Simulation summary

Crystal & Case & Functional & Remark & ²⁷Al isotropic hyperfine coupling constant [MHz] & ²⁷Al dipolar hyperfine coupling b (A$_{∥}$ = a$_{iso}$ + 2b) [MHz] \\
\hline
w-AlN & B at the Al position neighboring Y at the Al position, charge +1, spin 1/2, about Cs symmetry, nucleus: Al with 4 N at 1.87 to 1.89 Å, 4.61 Å from the atom with the most spin, mean of 2 alike & PBEsol on HSE06 geometries & the isotropic part lacks core polarization & 3.23 & 1.45 \\